With GGA-PBEsol, we obtain for RuCoNi2Si8 (P2/m) a density of states N(E) averaged over approximately EF ± 0.4 eV of 0.251 states/eV per atom.

Calculations on Ru5Rh (Pmm2) (+4.5% uniaxial strain along [100]) with r²SCAN yield a density of states N(E) averaged over approximately EF ± 0.4 eV of 0.884 states/eV per atom, an E(ε) − E(0) of 37.07 meV/atom and a uniaxial stress (tension positive) of 18.11 GPa.